Within r2SCAN+U, orthorhombic Sr2YCu2MnO7 (space group #46) is found to have a B/G of 1.96, a longitudinal sound velocity of 6.22 km/s, a shear wave velocity of 3.43 km/s, a vm of 3.82 km/s, a Debye temperature θD of 485 K and a κph,min of 1.3 W/(m·K).
Within DFT (r2SCAN), Sn2IF3 (space group C2221) is found to have a B/G of 1.50, a longitudinal sound velocity of 2.24 km/s, a shear wave velocity of 1.33 km/s, a vm of 1.48 km/s, a Debye temperature θD of 154 K and a κph,min of 0.33 W/(m·K).
Within DFT (r2SCAN), trigonal BiGaTeO6 (space group #149) is found to have a B/G of 2.22, a longitudinal sound velocity of 5.79 km/s, a shear wave velocity of 3.07 km/s, a vm of 3.43 km/s, a Debye temperature θD of 436 K and a κph,min of 1.2 W/(m·K).
tetragonal Ca2Ni3ZnAs4 (space group #115) was studied in DFT (r2SCAN) (remark: metallic, and in good metals electrons carry most of the heat), where its B/G equals 2.57, its longitudinal sound velocity equals 4.93 km/s, its shear wave velocity equals 2.49 km/s, its vm equals 2.80 km/s, its Debye temperature θD equals 325 K and its κph,min equals 0.84 W/(m·K).
Within DFT (r2SCAN), tetragonal Ta2MoPd (space group #123) (remark: metallic, and in good metals electrons carry most of the heat) is found to have a B/G of 3.02, a longitudinal sound velocity of 4.80 km/s, a shear wave velocity of 2.30 km/s, a vm of 2.59 km/s, a Debye temperature θD of 302 K and a κph,min of 0.80 W/(m·K).
rhombohedral YHf2Ni9 (space group #166) was studied in DFT (r2SCAN) (remark: metallic, and in good metals electrons carry most of the heat), where its B/G equals 2.39, its longitudinal sound velocity equals 5.29 km/s, its shear wave velocity equals 2.74 km/s, its vm equals 3.07 km/s, its Debye temperature θD equals 386 K and its κph,min equals 1.1 W/(m·K).
Within DFT (r2SCAN), rhombohedral LaAu3Al7 (space group #167) (remark: metallic, and in good metals electrons carry most of the heat) is found to have a B/G of 1.53, a longitudinal sound velocity of 5.18 km/s, a shear wave velocity of 3.06 km/s, a vm of 3.39 km/s, a Debye temperature θD of 382 K and a κph,min of 0.90 W/(m·K).
monoclinic Ca2RuSi2 (space group #12) was studied in DFT (r2SCAN) (remark: metallic, and in good metals electrons carry most of the heat), where its B/G equals 1.45, its longitudinal sound velocity equals 5.74 km/s, its shear wave velocity equals 3.44 km/s, its vm equals 3.81 km/s, its Debye temperature θD equals 412 K and its κph,min equals 0.93 W/(m·K).
monoclinic Ag2VO(P2O7) (space group #14) was studied in r2SCAN+U, where its B/G equals 2.60, its longitudinal sound velocity equals 4.88 km/s, its shear wave velocity equals 2.46 km/s, its vm equals 2.76 km/s, its Debye temperature θD equals 353 K and its κph,min equals 1.0 W/(m·K).
Within r2SCAN+rVV10, monoclinic C6H4CaN2O5 (space group #14) is found to have a B/G of 2.46, a longitudinal sound velocity of 4.90 km/s, a shear wave velocity of 2.51 km/s, a vm of 2.82 km/s, a Debye temperature θD of 381 K and a κph,min of 1.1 W/(m·K).
Mg(BF4)2 (space group C2/m) was studied in r2SCAN+rVV10, where its B/G equals 1.68, its longitudinal sound velocity equals 3.72 km/s, its shear wave velocity equals 2.14 km/s, its vm equals 2.38 km/s, its Debye temperature θD equals 316 K and its κph,min equals 0.89 W/(m·K).
rhombohedral Sc4AgAu2Zn (space group #166) was studied in DFT (r2SCAN) (remark: metallic, and in good metals electrons carry most of the heat), where its B/G equals 2.42, its longitudinal sound velocity equals 4.42 km/s, its shear wave velocity equals 2.28 km/s, its vm equals 2.56 km/s, its Debye temperature θD equals 284 K and its κph,min equals 0.70 W/(m·K).